We ran SCAN on PdAsN (P213, cubic) (remark: doubtful: it includes the strain energy of another functional's geometry) and found that its alloy formation enthalpy from the Pa-3 parent compounds PdN2 and PdAs2 is 110.2 meV per atom.